Calculated properties

crystal, space group, case, theory, remark, result
metal-insulator-metal stack of monoclinic (010) HfO2 with (001) TiN electrodes and an additional oxygen dose of 7.5 × 10¹⁴ atoms/cm², -, O atom (bonded to 3 Hf at 1.99 to 2.23 Å; 2.2 Å from the defect's centre; 3.8 Å into the monoclinic HfO2(010) from the electrode's outer plane) at an O vacancy (1.6 Å into the monoclinic HfO2(010) from the electrode's outer plane) in a stack, PBEsol ΔSCF on r2SCAN geometries, atoms' shifts narrowly missed their lab check; one small model of the interface; a lower structure may be missing, "change in the same atom's O 1s binding energy on introducing the defect 0.43 eV; O 1s ΔBE, initial-state part (with defect minus without, same atom) 0.49 eV; final-state component of the O 1s CLS vs. the same atom in the defect-free cell -0.06 eV"
polar orthorhombic (Pca21) Hf0.5Zr0.5O2 with Mg on 3.12% of the cation sites and W on 3.12% of the cation sites, -, "fully relaxed Hf15Zr15MgWO64 supercell, one special quasi-random structure", r2SCAN+rVV10, not checked against measurements, mean high-frequency relative permittivity 4.93
anti-NiAs-type niobium nitride, -, -, optB88-vdW//rev-vdW-DF2, not checked against measurements, "ΔfH at T = 298 K, harmonic, referenced to Nb(s) + N2(g) at p(N2) = 1 bar -1.295 eV/atom"
gas-phase reaction Nb(OEt)5 → NbH(OEt)4 + MeCHO, -, -, r2SCAN-D4//PBE0-D3(BJ), not checked against measurements; the saddle lies below the separated products, one-step enthalpic barrier at 298 K 167.0 kJ mol⁻¹
"H2S adsorbed on GaAs(100)-(2×2), ending in As-S pairs", -, "coverage 0.78 per nm², intact", r2SCAN+rVV10, -, "q_ads (Bader, net) 0.00 e; E_vac(after adsorption) − E_vac(before adsorption) -0.08 eV"
amorphous oxide of Ga and Zn in the atomic ratio 5:1, -, "O atom (bonded to 2 Ga and 1 Zn at 1.86 to 1.94 Å), pristine, quenched model 2", LAK on r2SCAN geometries, such values missed their lab check; a learned potential made the glass, C_Q (e²qQ/h) of ¹⁷O 5.25 MHz
the aqueous cleavage of the Si-O bond of Si(OSiH3)F2-OSiH3 (a cluster model of SiO2) by F⁻ with NH4⁺, -, "3 further explicit waters, etchant at 1 mol/L, its parts already together, an alternative to the lowest path found, associative path", ωB97M-V/C-PCM//B3LYP-D4, this method missed its lab check, Gibbs free energy barrier at 25 °C (largest rise from the reactants or any preceding minimum) 59.8 kJ mol⁻¹
Σ35 (513)[11-2] symmetric tilt grain boundary in rock-salt MgO, -, -, DFT-HSE06, not checked against measurements, W_sep 2.07 J/m²
hydroxylated monoclinic HfO2(-111) with 2.3 terminal and 2.3 bridging OH/nm², -, "reaction O-Hf(NMe2)3* + O3 → O-Hf(NMe2)2(NMeCH2-OOOH)* (oxidant's insertion; following O-H* + Hf(NMe2)4 → O-Hf(NMe2)3* + HNMe2; the grafted Hf is bonded to two O of the surface), 1.31 nm² surface cell", r2SCAN+rVV10, -, product-state bond length of the newly formed C–O bond 1.45 angstrom; product-state bond length of the newly formed H–O bond 0.99 angstrom
Ar + Mo system (two neutral atoms in free space), -, "lowest state found, referenced to the free atoms", scalar-relativistic CCSD(T), not checked against measurements, energy relative to the separated atoms at R = 2.4 Å 0.837 eV; energy relative to the separated atoms at R = 2.6 Å 0.446 eV; energy relative to the separated atoms at R = 2.8 Å 0.241 eV; energy relative to the separated atoms at R = 3 Å 0.128 eV; energy relative to the separated atoms at R = 3.25 Å 0.051 eV; energy relative to the separated atoms at R = 3.5 Å 0.013 eV
amorphous In-Ga-Zn oxide (In:Ga:Zn = 10:1:1), -, "O atom (bonded to 2 In and 1 Zn; 3.66 Å from the defect) at an O vacancy (charge +2; the missing O was bonded to 3 In and 1 Zn; nearest metals Zn at 2.1 Å, In at 2.2 Å, In at 2.3 Å, In at 2.3 Å and Ga at 3.4 Å)", DFT-r2SCAN, such values missed their lab check; a learned potential made the glass, C_Q (e²qQ/h) of ¹⁷O 4.98 MHz; EFG asymmetry parameter η 0.71
layer of atomically adsorbed chlorine on the (110) face of tetragonal MoSi2 terminated by molybdenum and silicon, -, surface cell area 1.25 nm², r2SCAN+rVV10//rev-vdW-DF2, not checked against measurements; at best metastable in rev-vdW-DF2, "mean reaction energy per adsorbate for forming the adlayer from Cl2(g), at 12.8 nm⁻² -1.37 eV"
clean W(110), -, "(cyclopentadienyl)tris(dimethylamido)hafnium adsorbed on a full inhibitor layer of iodoethane (bound by EtI → C2H4* + I* + ½ H2; 2.7 per nm²), 1.48 nm² supercell", optB88-vdW//r2SCAN+rVV10, not checked against measurements, molecular ΔE_ads (negative for binding) -0.92 eV
cubic OsAl, Pm-3m, "one F atom captured by the Al monovacancy, F coordinated by 2 Al, one Os displaced from its lattice site onto the Al sublattice", PBEsol on rescaled r2SCAN geometries, "not checked against measurements; the lone vacancy reconstructs, with one Os atom moved from its own site to a site of Al", "interstitial F–vacancy binding energy without zero-point correction (positive = attractive) 3.36 eV; vacancy trap binding energy for the fluorine interstitial (attraction positive, r2SCAN ZPVE included) 3.39 eV"
"Al-substituted Ga0.75Sc0.25N in the layered hexagonal phase, kept flat, with Al at 8.33% cation-site occupancy", -, "fully relaxed Ga32Sc12Al4N48 supercell, one special quasi-random structure", HSE06 on r2SCAN+rVV10 geometries, this method missed its lab check, calculated energy gap (counting any defect levels) 2.90 eV
otherwise H-covered Si(001)-(2×1) with SB steps (rebonded), -, "reaction Ge2H6(g) → GeH3* + GeH3* (dissociative adsorption) at the two atoms of the upper terrace's last dimer (bare Si and bare Si), 4.73 nm² surface cell", RPBE//r2SCAN+rVV10, not checked against measurements, "ΔE_ads before reaction (negative if bound) 0.09 eV; product energy referenced to the separated reactants, at the energetically preferred site found -1.86 eV"
silicon dangling bond with three oxygen back bonds near the interface between SiO2 and Si(001) (model 4), -, "3.3 Å deep in amorphous SiO2 measured from interface 1, Fermi level at the VBM of Si, H2 molecules as reservoir", HISS, one site in one model; its depth differs with its charge; not checked against measurements, "defect formation energy with the hydrogen-passivated site as the starting structure, charge +1 1.08 eV"
surface step Rh(CH3)F5* + H* → RhF5* + CH4* on the (111) face of rhodium, -, -, rev-vdW-DF2, "the saddle is only one stage's, and another may be higher; a much lower path may exist; DFT didn't follow the whole path", "dTS(Rh-C), breaking bond 2.13 angstrom; C-H bond length in the transition state (forming bond) 1.59 angstrom; modulus of the imaginary harmonic frequency of the transition structure on a rigid slab 829 cm-1; net charge on the adsorbate at the saddle point (Bader partitioning) -1.22 e; ZPE correction to Ea,fwd 0.00 eV"
4H-silicon carbide, P63mc, "Sb incorporated on the Si sublattice (Sb_Si), 4H polytype, Si(h) site, q = +1, no phonon-carrier scattering, defect concentration 1×10²⁰ cm⁻³, directionally averaged", HSE06 (partly with r2SCAN force constants) + T-matrix and Boltzmann transport, "the same calculation in r2SCAN missed its lab check on dopants that give free carriers; the defect's scattering is probably a little low; from a small supercell, whose images affect the defect strongly", lattice thermal conductivity at 300 K with a boundary scattering length of 20 nm 26.3 W/(m K); lattice thermal conductivity at 300 K with a boundary scattering length of 100 nm 55.8 W/(m K); lattice thermal conductivity at 300 K with a boundary scattering length of 1000 nm 90.5 W/(m K)
the gas-phase ion-pair formation e⁻ + SnMe3(NMe2) → SnMe2(NMe2)⁺ + CH3⁻ + e⁻, -, -, ωB97M-V//ωB97X-D3(BJ), not checked against measurements, 0 K thermochemical limit for the reaction 8.79 eV
C on O's site with added F near the interface of amorphous HfO2 on amorphous In2O3, -, 6.4 Å into the amorphous In2O3 from interface 1, HISS, one site in one model; includes a wider rearrangement of the stack; an unsure charge correction; not checked against measurements, "energy gain on capture of a free F atom (positive if bound), Fermi level at the a-In2O3 valence band maximum -1.32 eV; binding energy with respect to atomic F (positive = exothermic binding) at EF = EV + Eg/2 of amorphous In2O3 0.16 eV; energy required to remove the F atom to a free atom, with the Fermi level at the CBM of amorphous In2O3 1.64 eV"
a-SiO2 with OH coverage of 4.1 nm⁻², -, "C atom (in a molecule with no bond to the surface; bonded to 3 H and C; one of 3 alike) of intact adsorbed tBuCOOH, adsorbate coverage of 0.69 per nm²", r2SCAN on r2SCAN+rVV10 geometries, "one small patch, and a learned potential made the glass; the surface is metastable, as it has a lower form", "ground-state Bader charge of C 0.00 e; Bader charge on core-ionised C, counting the hole's positive charge -1.07 e; number of electrons gained by the adsorbate on core-hole formation from Bader analysis, which overestimates the charge transfer 0.06; max–min spread in initial-state C 1s chemical shifts among like atoms 0.12 eV"
a single Mo adatom at a close-packed step of fcc Co(100), -, -, transition-state theory on r2SCAN+rVV10 with RPBE's prefactor, "this method missed its lab check on barriers; the adatom is metastable, as it's lower once it enters or rearranges the surface", Γ_hop per path on the terrace at 25 °C 450000 s⁻¹; Γ_hop per path on the terrace at 100 °C 9.9e+06 s⁻¹; Γ_hop per path on the terrace at 250 °C 3.4e+08 s⁻¹; Γ_hop per path on the terrace at 400 °C 2.4e+09 s⁻¹
Ga2O3 with an amorphous structure, -, "Ga atom (bonded to 5 O; 3.22 Å from the defect) at an O vacancy holding two H (charge +2; as one H on metal and a hydroxyl; the missing O was bonded to 3 Ga; nearest metals Ga at 1.8 Å, Ga at 1.9 Å, Ga at 2.2 Å, Ga at 2.8 Å and Ga at 2.9 Å)", HSE06 on r2SCAN geometries, such values missed their lab check; a learned potential made the glass, ⁷¹Ga quadrupolar coupling constant C_Q -8.3 MHz
bare NiAl(110), -, "surface Ni atom (bonded to 6 Al and 4 Ni, and to C of the adsorbate; 0.1 Å above the adsorbate-free surface's top heavy atom; one of 2 alike) beside intact adsorbed CoCp(CO)2, coverage 1.08 per nm²", PBEsol ΔSCF on r2SCAN+rVV10 geometries, "its lab check passed, but had no case like this", Ni 2p3/2 core-level binding energy relative to EF (calibrated against one experimental peak) 853.27 eV; Ni 2p3/2 CLS relative to the substrate component 0.40 eV
monoclinic ZrO2, P21/c, "Si on Zr's site, charge +1, spin 1/2, about C1 symmetry, nucleus: Zr with 7 O at 2.03 to 2.29 Å, 2.12 Å from the atom with the most spin", DFT-HSE06, the isotropic part is numerically unsure by about 3 MHz; the isotropic part lacks core polarization, ⁹¹Zr principal hyperfine coupling constant of smallest magnitude 9.40 MHz; intermediate-magnitude principal value of the ⁹¹Zr hyperfine tensor 10.5 MHz; largest-magnitude principal value of the ⁹¹Zr hyperfine tensor 11.9 MHz
the gas-phase dissociative ionization e⁻ + ZrF4(AsH3) → ZrF3(AsH3)⁺ + F + 2 e⁻, -, -, ωB97M-V//ωB97X-D3(BJ), not checked against measurements, 0 K thermochemical limit for the reaction 12.97 eV
a-InGaZnO4 obtained at a quenching rate of 3 K ps⁻¹, -, "O atom (bonded to 1 Ga and 3 Zn; 2.73 Å from the defect) at interstitial H (charge -1; as H on metal; nearest metals Ga at 1.7 Å, Zn at 1.8 Å, Ga at 2.5 Å, In at 2.9 Å and In at 3.2 Å)", DFT-r2SCAN, "not checked against measurements; a learned potential made the glass; usually not the lowest form at this charge; without the cell's charged background, about 0.2 eV higher per unit of positive charge; with the core hole its sign may differ", "initial-state ΔBE(O 1s) vs. the O mean in the defect-free film -0.32 eV; O 1s binding energy shift without final-state effects, relative to the same atom in the absence of the defect -0.04 eV"
beta-silicon nitride, P63/m, "P incorporated on the Si sublattice adjacent to P incorporated on the Si sublattice (P_Si–P_Si), charge -1, spin 1/2, about C1 symmetry, nucleus: Si with 4 N at 1.73 to 1.76 Å, 2.99 Å from the atom with the most spin", PBEsol on HSE06 geometries, this charge is never the stable one; the isotropic part lacks core polarization, isotropic part of the ²⁹Si hyperfine tensor -38.3 MHz; ²⁹Si anisotropic HFCC A_aniso (A∥ = A_iso + 2A_aniso) -1.65 MHz
H atom elimination from AlH2I upon gas-phase electron capture to leave the AlHI⁻ anion, -, -, B2GP-PLYP-D3(BJ)//ωB97X-D3(BJ), not checked against measurements, 0 K thermochemical limit for the reaction 1.64 eV
"acetylacetone (enol) adsorbed on fluorinated α-Al2O3(0001), with 15.3 bridging F per nm²", -, "molecular adsorbate, areal density 0.73 nm⁻²", RPBE-D3//r2SCAN+rVV10, not checked against measurements, E_ads (negative for stable adsorption) -0.43 eV
gaseous TaCl4(NHMe)⁻, -, "doublet, anion of: tetrachloro(methylamido)tantalum", ωB97X-D3(BJ), -, E_ZPE 1.607 eV